Calculated properties

Q: What does PBE give for rock-salt scandium monophosphide?
A: The theoretical energy gap is 0.00 eV.
In the lab, it shows a band gap of 1.1 eV (p to d gap).

Task: estimate the GW (G₀W₀@PBEsol) result for hexagonal yttrium sesquioxide (P-3m1) (+3% biaxial strain in (11-20), no Poisson relaxation).
Answer: theoretical energy gap 5.68 eV
When unstrained Y2O3 (Ia-3) is measured, the band gap is 5.6 eV (approximate value).

Task: estimate the LAK result for SnGeO4 (Cmmm).
Answer: V/N 10.9 Å3/atom

Q: What does r2SCAN+D3(BJ) give for SnHfSSe3 (Pm)?
A: The enthalpy of formation is -1.01 eV/atom.

Q: What does r²SCAN give for a 2D sheet of WVS4 (ε_biax = +0.8% in plane)?
A: The WF is 6.03 eV.

Q: What does LDA give for Y3TlZnP4 (P-43m)?
A: The enthalpy of formation is -0.74 eV/atom.

Q: What does BLYP give for TiCuAl2 (R3m)?
A: The theoretical energy gap is 0.00 eV.

Q: What does MACE-MPA-0 (machine-learned potential) give for VS2 (Pa-3)?
A: The total-energy difference E − E_P42/mnm is 73.70 meV per atom.

Q: What does PBE give for a 2D sheet of Mn2P2S3Te3 (remark: doubtful)?
A: The WF is 4.85 eV.

Task: estimate the PBE result for BaZrO2I2 (P4mm) (constrained to the SrZrO2I2 lattice) (remark: doubtful).
Answer: hole effective mass (harmonic mean over directions) 0.670 m₀

Task: estimate the PBEsol result for BaGa2As2 (P21/c).
Answer: hole effective mass (harmonic mean over directions) 0.419 m₀

Task: estimate the SevenNet-0 (machine-learned potential) result for MgZn3O4 (Pmn21).
Answer: enthalpy of formation -1.77 eV/atom